Calculated properties

a-SiO2 slab with 4.1 surface OH per nm², N,N-dimethylaniline adsorbed, 1.45 nm² supercell
functional: ωB97M-V//r²SCAN+rVV10
remark: not checked against measurements; one patch of a glass that a learned potential made; the slab has a lower form
molecular adsorption energy, E(surface + molecule) − E(surface) − E(molecule): -1.12 eV